DFT results

Task: estimate the rev-vdW-DF2 result for the reaction CCHCHC* → 2 CHC* on Ru(10-11) (remark: not checked against measurements).
Answer: Δ_rE for separately adsorbed species 0.20 eV

Task: estimate the r2SCAN+rVV10//rev-vdW-DF2 result for the reaction of Mo(CH2CHCH2)* with O* forming Mo* and CH2CH(CH2)O* on Mo(111) (remark: this method puts whole depositions too far uphill).
Answer: Δ_rE for separately adsorbed species 1.66 eV